{"compound": "AgGa2LiTe4", "space_group": "No. 82", "system": "(101) facet", "method": "r2SCAN+rVV10", "γ_surf [J m-2]": 0.44}